First-principles data

K2Hf2O5 (space group Pnna) / r2SCAN meta-GGA / rms displacement at 298 K (K, a): 0.134 Å / rms displacement at 298 K (K, b): 0.130 Å / rms displacement at 298 K (K, c): 0.162 Å / rms displacement at 298 K (Hf, a): 0.066 Å / rms displacement at 298 K (Hf, b): 0.067 Å / rms displacement at 298 K (Hf, c): 0.068 Å
Sr(N3)2 (space group Fddd) / r2SCAN meta-GGA / energy of formation: -0.2 eV/atom; vs expt.: formation enthalpy = 8.8 kJ/mol (298 K)
AgCu2TaSe4 (space group P-42m), electron carriers / HSE06 + spin-orbit coupling / highest power factor over relaxation time (300 K): 12 ×10¹⁰ W/(m K² s) / highest power factor over relaxation time (600 K): 25 ×10¹⁰ W/(m K² s) / highest power factor over relaxation time (900 K): 33 ×10¹⁰ W/(m K² s)
BaAg2SiSe2S2 (space group C2) / r²SCAN+rVV10 / vibrational free energy (50 K): 30 meV/atom / vibrational free energy (100 K): 24 meV/atom / vibrational free energy (200 K): -1 meV/atom / vibrational free energy (298 K): -37 meV/atom / vibrational free energy (600 K): -187 meV/atom / vibrational free energy (1000 K): -446 meV/atom